Calculated properties

Task: estimate the SOGGA result for tetragonal Cs2NiCl5 in I4mm, no. 107.
Answer: Debye temperature (elastic) 141.8 K

Q: What does r²SCAN give for AlPtNi12Cu2 in I4/mmm?
A: The theoretical density is 9.883 g/cm³, the average distance from each atom to its closest neighbor is 2.474 Å, the cell length a is 5.019 Å, the c lattice constant is 14.05 Å, the mean separation ⟨d⟩ between platinum and its 12 closest neighbors is 2.524 Å and the mean separation ⟨d⟩ between aluminum and its 12 closest neighbors is 2.510 Å.

Q: What does r²SCAN+SOC give for hexagonal BaPtZn in P63/mmc, no. 194 (remark: doubtful)?
A: The DOS near E_F (about ±0.4 eV) is 0.395 states/eV per atom.

Q: What does r²SCANh give for tetragonal InGa4P2As3 in I-4m2, no. 119?
A: The calculated maximum bandgap in the neighbourhood of the Fermi energy is 1.611 eV and the calculated electronic gap between occupied and empty levels is 1.611 eV.

Q: What does optB88-vdW give for a (110)-oriented film of Pd3In2Sb (about 12 Å thick (on the ordered crystal's own axes), with Cd for the outermost In)?
A: The E_vac − E_F is 4.57 eV.

Task: estimate the HSE result for the (110) surface plane of tetragonal Ni3Cu in P4/mmm, no. 123 (7.0 Å film) (remark: doubtful: it includes the strain energy of another functional's geometry).
Answer: surface energy γ 0.97 J m⁻²

Task: estimate the r²SCAN result for the (11-20) surface of Y5P4Sb in R-3m (8.0 Å film).
Answer: surface energy γ 1.41 J m⁻²

Task: estimate the r²SCAN result for the neutral point defect Sn_Pd (site 5 of 5) in tetragonal TiPd12Sn3 in P4/mmm, no. 123 (32-atom cell).
Answer: DOS near E_F (about ±0.4 eV) 0.377 states/eV per atom

Q: What does HSE give for the neutral point defect V_S (site 5 of 6) in rhombohedral Cd2Zn5S6Se in R3m, no. 160 (42-atom cell)?
A: The calculated maximum bandgap in the neighbourhood of the Fermi energy is 1.394 eV and the calculated electronic gap between occupied and empty levels is 1.394 eV.

Experiment gives SnS (Pnma) an ionisation energy of 4.71 eV (single crystal, 300 K, XPS).
Task: estimate the GGA-PBEsol result for the (001) surface of SnS in P212121 (13.9 Å film) (remark: doubtful: the cells may differ in a second way, such as a distortion that only some of them made, so their differences needn't come from the stated change).
Answer: IP 4.65 eV

Task: estimate the r²SCAN+D3(BJ)+SOC result for the (111) surface plane of L12 Pt3In (9.2 Å film).
Answer: E_vac − E_F 4.93 eV

Q: What does DFT-LDA give for the (10-10) surface plane of trigonal WMoC in P-3m1, no. 164 (7.9 Å film)?
A: The E_vac − E_F is 3.59 eV.

Q: What does HISS give for the (110) surface plane of tetragonal FeCo2Ni in P4mm, no. 99 (3.5 Å film) (remark: doubtful)?
A: The E_vac − E_F is 3.92 eV.

Task: estimate the GGA-PBEsol result for orthorhombic CaMg3CuSe5 in Imm2, no. 44.
Answer: ΔE_f -1.09 eV atom⁻¹

Task: estimate the r²SCAN result for the point defect P_N (site 4 of 5) in triclinic Ti6Cr2C3N5 in P1, no. 1 (1 in 10).
Answer: DOS near E_F (about ±0.4 eV) 0.272 states/eV per atom, spin polarization near the Fermi level -21.79 %, net spin magnetisation per cell 8.184 μ_B and maximum site-projected spin moment 2.304 μ_B

Q: What does r²SCAN give for Y3NiAlS7 in P63?
A: The ΔE_f is -1.87 eV atom⁻¹.

Q: What does HSE give for the (100) surface plane of monoclinic SrCuNiF6 in C2, no. 5 (8.1 Å film)?
A: The conduction band minimum below the vacuum level is 4.22 eV.

Q: What does rev-vdW-DF2 give for cubic Mg2YAg in F-43m, no. 216?
A: The DOS near E_F (about ±0.2 eV) is 0.630 states/eV per atom and the average electron speed at the Fermi level is 4.175 10⁵ m/s.

Q: What does r²SCAN+D3(BJ) give for orthorhombic ordered ZrTe0.5Se1.5 in Pmn21, no. 31?
A: The calculated band gap is 0.19 eV.

Q: What does r²SCAN give for a (110)-oriented film of LiCaCoH6 (about 9 Å thick, with Cl for the outermost H)?
A: The calculated band gap is 0.00 eV.

Task: estimate the r²SCAN result for monoclinic Ti3RhCo8 in P2/m, no. 10 (remark: doubtful).
Answer: ΔE_f -0.25 eV atom⁻¹

Q: What does r²SCAN give for the (11-20) surface plane of rhombohedral Mg2Pd3Sn2 in R3m, no. 160 (4.5 Å film)?
A: The surface energy γ is 0.98 J m⁻².

Task: estimate the optB88-vdW result for the point defect Ge_Ga in monoclinic Ag2Ga2SSe3 in C2, no. 5 (1 in 8) (remark: doubtful: it includes the strain energy of another functional's geometry).
Answer: energy of substitution 1.45 eV

Task: estimate the HSE result for the (010) surface plane of monoclinic Ga2Al3AsSb4 in Cm, no. 8 (8.6 Å film).
Answer: average distance from each atom to its closest neighbor 2.570 Å, separation of the film's two opposite outermost atomic planes 7.114 Å and closest atom–atom distance 2.427 Å

Task: estimate the GGA-PBEsol result for the point defect N_C in hexagonal Ti4ZnGeC2 in P-6m2, no. 187 (1 in 8).
Answer: energy of substitution -2.17 eV

Task: estimate the MACE-MPA-0 (machine-learned potential) result for monoclinic Y4Ni2Ru2Ga in Cm, no. 8.
Answer: bulk modulus 90 GPa

Task: estimate the DFT-LDA result for the (110) surface plane of monoclinic Ba3Ag4Sn2 in C2/m, no. 12 (8.9 Å film).
Answer: E_vac − E_F 3.57 eV

Q: What does PET-OMAD-S (machine-learned potential) give for a neutral Zn vacancy (next to 1 Se and 3 Te) in CdZn2Se2Te in P3m1 (24-atom cell, from the pure elements)?
A: The formation energy E_f is 2.34 eV.

Task: estimate the GGA-PBEsol result for a neutral C vacancy (site 3 of 3) in Nb2VWC3 in R3m (28-atom cell, from the pure elements).
Answer: formation energy E_f 2.63 eV

Q: What does r²SCAN+rVV10 give for the point defect Rh_Ir in tetragonal Cs3IrO4 in I4/mmm, no. 139 (1 in 4)?
A: The net spin magnetisation per cell is 8 μ_B and the maximum site-projected spin moment is 0.936 μ_B.

Q: What does WC give for a (001)-oriented film of RhAsTe (about 12 Å thick, with Sb for the outermost As)?
A: The calculated band gap is 0.21 eV.

Task: estimate the r²SCAN result for the neutral point defect V_Cu in orthorhombic CaCuPtO4 in Imma, no. 74 (28-atom cell) (remark: doubtful: the moment doesn't fit the electron count, so bands are partly filled on this k-mesh).
Answer: calculated maximum bandgap in the neighbourhood of the Fermi energy 0.557 eV and calculated electronic gap between occupied and empty levels 0.000 eV